| compound | space group | case | theory | remark | result |
|---|---|---|---|---|---|
| CsCuCdS2 | Cmme | - | LDA | - | V/N 24.9 Å^3/atom |
| LaScCuNi3 | P3m1 | - | vdW-DF-cx | doubtful: it includes the strain energy of another functional's geometry | ΔH_f -0.26 eV atom⁻¹ |
| FePd5 (010) | Cmmm | film 5.7 angstroms in thickness | r2SCAN | doubtful: it includes the strain energy of another functional's geometry | surface energy per unit area 1.61 J/m^2 |
| Cs3Rb2I5 | C2/m | (100) surface, 15.3 Å film | HSE06 | - | surface energy per unit area 0.20 J/m^2 |
| V3Ru (110) | Fm-3m | film 10.4 angstroms in thickness | HISS | - | computed E_gap 0.00 eV |
| InCu3O2 | Cmce | (110) surface, 9.2 Å film | N12 | doubtful: it includes the strain energy of another functional's geometry | surface energy per unit area 0.41 J/m^2 |
| ZrTaS2Te2 | P3m1 | neutral Te vacancy (next to 3 Ta), 24-site supercell | r2SCAN | - | electronic density of states near the Fermi level (within about 0.4 eV) 0.354 states/eV per atom |
| V2SnPt2Se10 | Cm | two-dimensional crystal, 1-layer | r²SCAN+D3(BJ) | - | electronic density of states near the Fermi level (within about 0.2 eV) 0.286 states/eV per atom; electron spin polarization in an energy window around E_F 53.20 %; largest local magnetic moment (spin contribution) 1.460 Bohr magnetons |
| Sc3Au2Cu | P4/mmm | (110) surface, 11.7 Å film | PBEsol | - | surface energy per unit area 1.32 J/m^2 |
| Nb3ReSe8 | Cm | two-dimensional crystal, 2L | PBEsol | doubtful | workfunction 5.37 eV |
| BaAg2Sb2 | Cmme | Ba-site Sr, 1 out of 6 | WC | - | electronic density of states near the Fermi level (within about 0.4 eV) 0.312 states/eV per atom |
| Ti4GaC2As (11-20) | P-6m2 | film 7.7 angstroms in thickness | PBEsol | - | workfunction 3.67 eV |